DFT results

[vdW-DF-cx] wurtzite LiF: lowest optical-branch frequency at the BZ center (negative for an imaginary mode) = 158.3 cm⁻¹
[PET-OMAD-S (machine-learned potential)] WNbGe2Si2 (space group Amm2): lowest optical-branch frequency at the BZ center (negative for an imaginary mode) = 95.54 cm⁻¹